Simulation summary

InP (space group F-43m) doped with Be to 1.2×10²¹ cm⁻³ (6.25% substitution of In), periodically arranged neutral impurities, cell dimensions from r2SCAN+rVV10 for the undoped crystal, no spin-orbit interaction
functional: LAK on r2SCAN geometries
remark: not checked against measurements
valence-band shift ΔEv relative to the undoped crystal, aligned at the host cores: 0.076 eV
VBM spectral weight: 96 %
Be-projected weight of the valence-band edge: 0.8 %
doping-induced conduction band edge shift (aligned at the host cores): 0.071 eV
remaining spectral weight at the bottom of the conduction band: 99 %
beryllium character of the conduction band edge: 1.4 %

LaCl₃(PH₃)(g) dissociating to LaCl₃(g) and PH₃(g)
functional: ωB97M-V//ωB97X-D3(BJ)
remark: not checked against measurements
BDE at 0 K: 0.63 eV

gas-phase dissociation SnMeF → SnF + CH3
functional: r2SCAN-D4//ωB97X-D3(BJ)
remark: not checked against measurements
BDE at 0 K: 2.23 eV

aqueous Si–Cl bond cleavage in SiCl₂(OH)-Cl by H2O with the assistance of HF, 3 additional explicit water molecules, 1 M etchant, associative pathway, not the lowest path found
functional: ωB97M-V/C-PCM//B3LYP-D4
remark: this method missed its lab check
Gibbs free energy barrier at 25 °C (largest rise from the reactants or any preceding minimum): 54.8 kJ/mol

(101̄0)-oriented GaN whose outermost Ga atoms each carry one NH₂ and whose outermost N atoms each carry one H, adsorbed product of the step N-H* + HfCl4 → N-HfCl3* + HCl, surface coverage 1.01 nm⁻²
functional: r2SCAN on r2SCAN+rVV10 geometries
remark: the product may have lower forms
vacuum level (VL) shift due to the adsorbate, referenced to the adsorbate-free surface: 1.57 eV

amorphous Ga-Zn-O with Ga:Zn = 1:5, Zn atom (bonded to 4 O; 3.75 Å from the defect) at an O vacancy (charge 0; the missing O was bonded to 4 Zn; nearest metals Zn at 1.6 Å, Zn at 1.7 Å, Zn at 1.7 Å, Zn at 1.9 Å and Zn at 3.7 Å)
functional: LAK on r2SCAN geometries
remark: such values missed their lab check; a learned potential made the glass
⁶⁷Zn quadrupole coupling constant (C_Q): -15.5 MHz

NHNH(a) → NHN(a) + H(a) on the Ru(101̄1) facet
functional: optB88-vdW//rev-vdW-DF2
remark: the same calculation in rev-vdW-DF2 missed its lab check
forward activation barrier from the adsorbed reactant: 1.04 eV
Ea,app (from the gas-phase reactant): -2.28 eV

wurtzite ZnO (space group P6₃mc, #186), pair made of a Zn vacancy and a Si dopant on a Zn site, defect charge of 0
functional: DFT-r2SCAN
remark: such values missed their lab check, which had only other elements
mean Zn 2p BE shift vs. defect-free bulk in the initial-state approximation (2 atoms 4.3 Å from the defect centre, higher-valued of 2 groups at this distance): 0.51 eV

AlMe3 adsorbed on β-Si3N4(10-10) with 4.5 NH2 and 4.5 NH per nm², adsorbed as the whole molecule, 0.76 per square nanometre
functional: rev-vdW-DF2//r2SCAN+rVV10
remark: not checked against measurements
energy of adsorption from one-half of an isolated hexamethyldialuminum molecule: -1.01 eV

(0001) surface of wurtzite CoO bearing 5.7 bridging OH groups per square nanometre, representing cobalt native oxide, MoCl5 adsorbed on a full inhibitor layer of acetic acid (bound by AcOH + OH* → C2H3O2* + H2O; 5.7 per nm²), 1.40 nm² of surface per supercell
functional: transition-state theory on rev-vdW-DF2//r2SCAN+rVV10
remark: not checked against measurements; its electronic state is in doubt; the adsorbed precursor is ionized, so this holds only at about one per cell; this method nearly closes the oxide's gap; with estimated vibrations
activation energy of non-dissociative desorption at 400 °C (Arrhenius): 0.78 eV
base-10 logarithm of the rate constant for desorption of the intact molecule in s⁻¹ at 250 °C: 9.0
base-10 logarithm of the rate constant for desorption of the intact molecule in s⁻¹ at 400 °C: 10.7
base-10 logarithm of the rate constant for desorption of the intact molecule in s⁻¹ at 550 °C: 11.7

bare Mo(110), surface Mo atom (bonded to 10 Mo, and to As of the adsorbate; 0.1 Å above the adsorbate-free surface's top heavy atom) beside intact adsorbed AsH3, coverage 0.89 per nm²
functional: PBEsol ΔSCF on r2SCAN+rVV10 geometries
remark: its lab check passed, but had no case like this; at best metastable, as a reacted form is lower
binding energy of the Mo 3d5/2 photoemission line (zero at the Fermi level, calibrated using one measured line): 227.60 eV
Mo 3d5/2 binding energy shift relative to the substrate peak: -0.30 eV

amorphous In-Ga-Zn-O (In:Ga:Zn = 5:1:6), O atom (bonded to 2 In and 2 Zn; 3.62 Å from the defect) at interstitial H (charge +1; as a hydroxyl; nearest metals Zn at 2.6 Å, Ga at 2.7 Å, Zn at 2.8 Å, Zn at 2.8 Å and In at 2.9 Å)
functional: LAK on r2SCAN geometries
remark: such values missed their lab check; a learned potential made the glass
¹⁷O quadrupole coupling constant (C_Q): -2.31 MHz

Mo(PF₃)₆ on the Si-precovered (15.7 atoms nm⁻²), Si-terminated tetragonal MoSi₂(112) surface, slab area 1.65 × 10⁻¹⁴ cm² per cell
functional: r2SCAN+rVV10//rev-vdW-DF2
remark: the same calculation in rev-vdW-DF2 missed its lab check on clean surfaces; the surface itself rearranges; the layer rearranges into a lower form than its reference; the search may have missed a lower arrangement of the layer; the layer is metastable
adsorption energy (negative values indicate binding): -1.14 eV
adsorption energy relative to that on the clean surface (positive = destabilized): -0.50 eV

N adatom on Al/Ir-terminated IrAl(110)
functional: rev-vdW-DF2
sum of net atomic Bader charges over the adsorbate: -1.67 e
adsorption-induced work function shift Δφ for a surface area of 1.02 nm² per adsorbate: -0.09 eV
highest-frequency harmonic mode of the adsorbate: 708 cm^-1

monoclinic ZrO₂(1̄11), hydroxylated (4.5 bridging OH per nm²), reaction [C4H10O3P]H* + MoO2Cl2 → [C4H10O3P]MoOCl2(OH)* at a full inhibitor layer of butylphosphonic acid (bound by BuPO3H2 + OH* → PC4H10O3* + H2O; 4.5 per nm²), less one molecule per cell,, 1.33 nm² of surface per supercell
functional: optB88-vdW//r2SCAN+rVV10
remark: not checked against measurements; an unconfirmed saddle; the reference layer relaxed to a lower form
ETS relative to the separated reactants: 0.53 eV
activation barrier from the adsorbed state: 1.29 eV

SiCl2OCH(CH2N(CH3)2)(CH3) adsorbed on Ni-terminated δ-Ni2Si(100) (axes b < a < c)
functional: rev-vdW-DF2
oxygen–silicon bond length in the adsorbate: 1.66 Å
longest Si-Cl bond length in the adsorbate: 2.22 Å